Simulation summary

Ga1 Ge1 Ta2 V2 (C2/m) / PET-OMat-S (machine-learned potential) / Hill-averaged shear modulus GH 88.49 GPa / VRH Young's modulus 228.4 GPa / TaVGa–TaVGe mixing energy (Imma endmembers as reference) -8.896 meV per atom / Poisson's ratio νH in the Hill approximation 0.291 / longitudinal sound velocity vl (polycrystalline) 5.238 km s⁻¹ / isotropic aggregate VS 2.845 km s⁻¹